Sn2SeBr2 (R-3m, rhombohedral) was studied in r2SCAN+rVV10, where its magnetic moment per atom equals 0.00 μB/atom.